With PBE+D3(BJ), we obtain for monoclinic SnHfSe$_{4}$ (space group P2/m, no. 10) (remark: doubtful) a density of states within about 0.4 eV of the Fermi energy of 0.224 states/eV per atom.
With DFT (LDA), we obtain for NiCo2S4 (space group Fd-3m) a density of states within about 0.4 eV of the Fermi energy of 0.489 states/eV per atom.
With DFT-PBE, we obtain for Nb3Rh (space group Pm-3n) a density of states within about 0.4 eV of the Fermi energy of 0.889 states/eV per atom.
With r2SCAN+D3(BJ), we obtain for monoclinic WAsI (space group Pm, no. 6) a density of states within about 0.4 eV of the Fermi energy of 0.444 states/eV per atom.
With DFT-PBEsol, we obtain for a neutral missing Ca atom ($\mathrm{V_{Ca}}$) in cubic TaCaO$_{3}$ (space group Pm$\bar{3}$m, no. 221) (40 atoms per supercell) a density of states within about 0.4 eV of the Fermi energy of 0.209 states/eV per atom.
With DFT (LDA), we obtain for substitutional Se on the N site ($\mathrm{Se_{N}}$) in rhombohedral Zr$_{2}$CN (space group R$\bar{3}$m, no. 166) (site fraction 1/7) a density of states within about 0.4 eV of the Fermi energy of 0.268 states/eV per atom.
With DFT (r2SCAN), we obtain for a neutral Au self-interstitial ($\mathrm{Au_{i}}$) in Cu3Au-type Au$_{3}$Pd (32 atoms per supercell) a density of states within about 0.4 eV of the Fermi energy of 0.311 states/eV per atom.
Calculations on substitutional C on the B site ($\mathrm{C_{B}}$) (site 2 of 4) in monoclinic CrWB$_{8}$ (space group C2/m, no. 12) (12.5% C substitution) with DFT-PBE yield a density of states within about 0.4 eV of the Fermi energy of 0.198 states/eV per atom.
Calculations on orthorhombic ScHfSiGe (space group Pmn2$_{1}$, no. 31) with DFT (LDA) yield a density of states within about 0.4 eV of the Fermi energy of 0.473 states/eV per atom.
With DFT-PBEsol, we obtain for substitutional Si on the Ga site ($\mathrm{Si_{Ga}}$) (next to 2 Ga and 10 Pt) in orthorhombic Ga$_{3}$Pt$_{5}$ (space group Cmmm, no. 65) (site fraction 1/12) a density of states within about 0.4 eV of the Fermi energy of 0.315 states/eV per atom.
With DFT (r2SCAN), we obtain for RhNiAs (space group P4/nmm) a density of states within about 0.4 eV of the Fermi energy of 0.234 states/eV per atom.
With DFT-PBEsol, we obtain for a neutral missing Ta atom ($\mathrm{V_{Ta}}$) in hexagonal W$_{2}$TaN$_{3}$ (space group P$\bar{6}$m2, no. 187) (24 atoms per supercell) a density of states within about 0.4 eV of the Fermi energy of 0.320 states/eV per atom.
With RPBE, we obtain for substitutional Mn on the Cr site ($\mathrm{Mn_{Cr}}$) in hexagonal CrLaGe$_{3}$ (space group P6$_{3}$/mmc, no. 194) (25% Mn substitution) a density of states within about 0.4 eV of the Fermi energy of 0.486 states/eV per atom, a spin polarisation near the Fermi level of 8.15 %, a total magnetic moment per cell of 7.357 Bohr magnetons and a maximum local spin moment of 2.738 Bohr magnetons.
Calculations on cubic In$_{3}$YN$_{4}$ (space group Pm$\bar{3}$m, no. 221) with rev-vdW-DF2 yield a density of states within about 0.4 eV of the Fermi energy of 0.259 states/eV per atom and an enthalpy of mixing ΔH$_{mix}$ from the Fm$\bar{3}$m end members YN and InN of 22.71 meV/atom.
With DFT (LDA), we obtain for neutral antisite As on the W sublattice ($\mathrm{As_{W}}$) in monoclinic WTaAs$_{4}$ (space group Cm, no. 8) (36 atoms per supercell) a density of states within about 0.4 eV of the Fermi energy of 0.321 states/eV per atom.
With revTPSS, we obtain for hexagonal WTaS$_{2}$Se$_{2}$ (space group P$\bar{6}$m2, no. 187) (remark: doubtful) a density of states within about 0.4 eV of the Fermi energy of 0.363 states/eV per atom.
Calculations on CsScBr2Cl (space group Cmmm) (under +2.25% of biaxial strain in the (110) plane) with DFT-PBEsol yield a density of states within about 0.4 eV of the Fermi energy of 0.549 states/eV per atom.
Calculations on neutral antisite Al on the Ti sublattice ($\mathrm{Al_{Ti}}$) in orthorhombic TiAl$_{3}$ (titanium trialuminide) (space group Cmmm, no. 65) (36 atoms per supercell) with DFT (r2SCAN) yield a density of states within about 0.4 eV of the Fermi energy of 0.499 states/eV per atom.
Calculations on monoclinic Nb$_{6}$Ta$_{4}$ZrHfN$_{12}$ (space group Cm, no. 8) with DFT-PBEsol yield a density of states within about 0.4 eV of the Fermi energy of 0.275 states/eV per atom and an enthalpy of mixing ΔH$_{mix}$ from the Pm end members HfTa$_{2}$Nb$_{3}$N$_{6}$ and ZrTa$_{2}$Nb$_{3}$N$_{6}$ of 0.008 meV/atom.
With DFT (r2SCAN), we obtain for AgCu4Al5 (space group Cm) a density of states within about 0.4 eV of the Fermi energy of 0.190 states/eV per atom.
With TPSS, we obtain for rhombohedral Ag$_{4}$SrAsSb (space group R3m, no. 160) a density of states within about 0.4 eV of the Fermi energy of 0.146 states/eV per atom.
With GFN1-xTB (tight binding), we obtain for trigonal Si$_{4}$GeC$_{2}$Sn (space group P3m1, no. 156) a density of states within about 0.4 eV of the Fermi energy of 0.206 states/eV per atom, a polycrystalline shear modulus in the Voigt-Reuss-Hill approximation of 39.17 GPa, a VRH Young's modulus of 103.7 GPa, a c$_{11}$ of 145.5 GPa, a c$_{12}$ of 66.37 GPa and a c$_{13}$ of 68.11 GPa.
Calculations on a neutral interstitial N atom ($\mathrm{N_{i}}$) in hexagonal vanadium diboride (24 atoms per supercell) with DFT-PBEsol yield a density of states within about 0.4 eV of the Fermi energy of 0.394 states/eV per atom.
With DFT-PBE, we obtain for substitutional Bi on the Si site ($\mathrm{Bi_{Si}}$) in cubic NiSi$_{2}$ (nickel disilicide) (space group Fm$\bar{3}$m, no. 225) (site fraction 1/16) a density of states within about 0.4 eV of the Fermi energy of 0.318 states/eV per atom.
With DFT (LDA), we obtain for Ag substituting for Re in Re2C (space group P63/mmc) (1 in 16) a density of states within about 0.4 eV of the Fermi energy of 0.365 states/eV per atom.
With vdW-DF-cx, we obtain for substitutional F on the O site ($\mathrm{F_{O}}$) in tetragonal LiInO (space group P4/mmm, no. 123) (site fraction 1/8) a density of states within about 0.4 eV of the Fermi energy of 0.147 states/eV per atom.
With DFT-PBE, we obtain for substitutional Au on the Co site ($\mathrm{Au_{Co}}$) (site 1 of 2) in orthorhombic Al$_{4}$AgNiCo$_{2}$ (space group Pmmm, no. 47) (25% Au substitution) a density of states within about 0.4 eV of the Fermi energy of 0.439 states/eV per atom, a spin polarisation near the Fermi level of -14.75 %, a total magnetic moment per cell of 1.654 Bohr magnetons and a maximum local spin moment of 0.690 Bohr magnetons.
Calculations on a neutral missing Ni atom ($\mathrm{V_{Ni}}$) (site 3 of 3) in monoclinic Ni$_{3}$PtSi$_{4}$ (space group Pm, no. 6) (32 atoms per supercell) with DFT-PBE yield a density of states within about 0.4 eV of the Fermi energy of 0.309 states/eV per atom.
With r2SCAN+SOC, we obtain for a substitutional Ta impurity ($\mathrm{Ta_{Sc}}$) in fcc scandium (site fraction 1/27) a density of states within about 0.4 eV of the Fermi energy of 1.639 states/eV per atom.
With DFT-PBE, we obtain for LuCu4Al8 (space group Immm) a density of states within about 0.4 eV of the Fermi energy of 0.281 states/eV per atom.
Calculations on substitutional Ga on the Si site ($\mathrm{Ga_{Si}}$) (next to 3 C) in monoclinic Si$_{5}$C$_{4}$Ge (space group Cm, no. 8) (site fraction 1/15) with DFT-PBE yield a density of states within about 0.4 eV of the Fermi energy of 0.062 states/eV per atom.
With TPSS, we obtain for monoclinic Sr$_{5}$SbP$_{2}$O$_{12}$ (space group P2/m, no. 10) a density of states within about 0.4 eV of the Fermi energy of 0.105 states/eV per atom.